| crystal | symmetry | system | experiment | functional | result |
|---|---|---|---|---|---|
| Pt₅Be₄Cd | P4/mmm | - | - | r²SCAN | ρ 14.99 g/cc; energy above the lowest-energy combination of other phases -11 meV atom⁻¹; cohesion energy 5.19 eV/atom; electronic density of states at the Fermi level N(EF) 0.15 per eV per atom |
| Pa2CCl2 | R-3m | - | - | r2SCAN+D4 | ρ 8.36 g/cc; energy above the lowest-energy combination of other phases -60 meV atom⁻¹; electronic density of states at the Fermi level N(EF) 0.41 per eV per atom |
| Hg₂₇PS₂₆ | F4̄3m | - | - | HSEsol | ρ 7.73 g/cc; energy above the lowest-energy combination of other phases 23 meV atom⁻¹ |
| TlAgTe | I4/m | - | - | r2SCAN+rVV10 | ρ 8.23 g/cc; energy above the lowest-energy combination of other phases 11 meV atom⁻¹; cohesion energy 2.91 eV/atom |
| Mg₃ZnS₄ | P4̄3m | - | - | r2SCAN+rVV10 | ρ 2.55 g/cc; energy above the lowest-energy combination of other phases 56 meV atom⁻¹; cohesion energy 3.89 eV/atom |
| Zr₆RuO | Pmc2₁ | - | - | r²SCAN | ρ 6.99 g/cc; energy above the lowest-energy combination of other phases 90 meV atom⁻¹; cohesion energy 6.26 eV/atom; electronic density of states at the Fermi level N(EF) 0.81 per eV per atom |
| Ag₄Hg₃Sn₂Se₉ | P1 | - | - | r2SCAN+rVV10 | ρ 6.77 g/cc; energy above the lowest-energy combination of other phases 26 meV atom⁻¹; cohesion energy 2.79 eV/atom |
| Ti24SiC9PN6S | Cm | no spin | - | r²SCAN | ρ 4.66 g/cc; cohesion energy 6.40 eV/atom; electronic density of states at the Fermi level N(EF) 0.348 per eV per atom |
| Ti₄VO₈ | P1 | - | - | r2SCAN+U+rVV10 | ρ 4.18 g/cc; energy above the lowest-energy combination of other phases 154 meV atom⁻¹ |
| V₃₆Rh₁₇SiC₁₈ | P6̄m2 | - | - | r²SCAN | ρ 7.77 g/cc; energy above the lowest-energy combination of other phases 30 meV atom⁻¹; cohesion energy 6.14 eV/atom; electronic density of states at the Fermi level N(EF) 0.72 per eV per atom |
| LiTi₂Al₃ | P4/mmm | - | - | r²SCAN | ρ 3.25 g/cc; energy above the lowest-energy combination of other phases 40 meV atom⁻¹; cohesion energy 3.96 eV/atom; electronic density of states at the Fermi level N(EF) 0.53 per eV per atom |
| LiF | - | nonmagnetic calculation | LiF (Fm-3m): density 2.6 g/cm³ (single crystal, 293 K), cohesive energy 854.33 kJ/mol (298 K) | r²SCAN | ρ 2.71 g/cc; cohesion energy 4.40 eV/atom |
| Zr₃Te | I4̄ | - | - | r²SCAN | ρ 7.25 g/cc; energy above the lowest-energy combination of other phases -20 meV atom⁻¹; cohesion energy 5.40 eV/atom; electronic density of states at the Fermi level N(EF) 0.70 per eV per atom |
| Ca₁₆Ge₁₅SiO₄₈ | P1̄ | - | - | r2SCANh | ρ 5.15 g/cc; energy above the lowest-energy combination of other phases 75 meV atom⁻¹ |
| SrHf₃N₄ | P6₃/mmc | - | - | r²SCAN | ρ 11.02 g/cc; energy above the lowest-energy combination of other phases 14 meV atom⁻¹; cohesion energy 6.76 eV/atom; electronic density of states at the Fermi level N(EF) 0.20 per eV per atom |
| SnTa₃S₆ | P6₃/mcm | - | - | r2SCAN+rVV10 | ρ 6.80 g/cc; energy above the lowest-energy combination of other phases -23 meV atom⁻¹; cohesion energy 5.84 eV/atom; electronic density of states at the Fermi level N(EF) 0.25 per eV per atom |
| trirutile Bi₂MgO₆ | - | - | - | r2SCAN+rVV10 | ρ 7.88 g/cc; energy above the lowest-energy combination of other phases 13 meV atom⁻¹; cohesion energy 4.12 eV/atom |
| Co₁₆Si₁₅P | Fm3̄m | - | - | r²SCAN | ρ 6.83 g/cc; energy above the lowest-energy combination of other phases 194 meV atom⁻¹; cohesion energy 4.95 eV/atom; electronic density of states at the Fermi level N(EF) 0.21 per eV per atom |
| ZrNiIr | Imma | - | - | r²SCAN | ρ 12.43 g/cc; energy above the lowest-energy combination of other phases 42 meV atom⁻¹; cohesion energy 6.49 eV/atom; electronic density of states at the Fermi level N(EF) 1.05 per eV per atom |
| Pd3Te8 | R-3 | - | - | r2SCAN+rVV10 | ρ 8.04 g/cc; energy above the lowest-energy combination of other phases 33 meV atom⁻¹; cohesion energy 3.29 eV/atom; electronic density of states at the Fermi level N(EF) 0.47 per eV per atom |
| CaTh₃₁ | Pm3̄m | - | - | r²SCAN | ρ 11.62 g/cc; energy above the lowest-energy combination of other phases 30 meV atom⁻¹; cohesion energy 5.77 eV/atom; electronic density of states at the Fermi level N(EF) 1.22 per eV per atom |
| A-site-ordered perovskite YCu₃Cr₄O₁₂ | - | - | - | r2SCAN+U | ρ 5.90 g/cc; energy above the lowest-energy combination of other phases -18 meV atom⁻¹ |
| Li₂PtGa | F4̄3m | - | - | r²SCAN | ρ 8.51 g/cc; energy above the lowest-energy combination of other phases -46 meV atom⁻¹; cohesion energy 3.61 eV/atom; electronic density of states at the Fermi level N(EF) 0.33 per eV per atom |
| Ba3Zn4 | Cmcm | - | - | r²SCAN | ρ 5.17 g/cc; energy above the lowest-energy combination of other phases 36 meV atom⁻¹; cohesion energy 1.89 eV/atom; electronic density of states at the Fermi level N(EF) 0.70 per eV per atom |
| Mn₇Si₃O₁₄ | P2₁ | - | - | r²SCAN | ρ 4.25 g/cc; energy above the lowest-energy combination of other phases 54 meV atom⁻¹; cohesion energy 5.52 eV/atom |
| carlfriesite (CaTe₃O₈) | - | - | density 5.699 g/cm³ (carlfriesite, calculated from cell, X-ray) | r2SCAN+rVV10 | ρ 5.79 g/cc; energy above the lowest-energy combination of other phases -39 meV atom⁻¹; cohesion energy 4.32 eV/atom |
| PbO | Cmcm | - | PbO (phase not stated): density 9.6 g/cm³, cohesive energy 662 kJ/mol, or 3.43 eV per atom (heats of formation) | r2SCAN+rVV10 | ρ 9.70 g/cc; energy above the lowest-energy combination of other phases 53 meV atom⁻¹; cohesion energy 4.19 eV/atom |
| ZrPd₆Bi | P4/mmm | - | - | r2SCAN+rVV10 | ρ 11.88 g/cc; energy above the lowest-energy combination of other phases 12 meV atom⁻¹; cohesion energy 4.94 eV/atom; electronic density of states at the Fermi level N(EF) 0.40 per eV per atom |
| InSe | I4/mmm | - | InSe (phase not stated): density 5.55 g/cm³ | r2SCAN+rVV10 | ρ 6.54 g/cc; energy above the lowest-energy combination of other phases 39 meV atom⁻¹; cohesion energy 3.29 eV/atom; electronic density of states at the Fermi level N(EF) 0.05 per eV per atom |
| BaMg₂(PO₄)₂ | I4₁/acd | - | - | r2SCAN+U | ρ 4.23 g/cc; energy above the lowest-energy combination of other phases 22 meV atom⁻¹ |
| Ba8Ti3Nb4O24 | P-3m1 | - | - | r²SCAN | ρ 6.19 g/cc; energy above the lowest-energy combination of other phases 8 meV atom⁻¹; cohesion energy 6.46 eV/atom |
| BaSn₂Bi | Cm | - | - | r2SCAN+rVV10 | ρ 7.47 g/cc; energy above the lowest-energy combination of other phases 33 meV atom⁻¹; cohesion energy 3.47 eV/atom; electronic density of states at the Fermi level N(EF) 0.45 per eV per atom |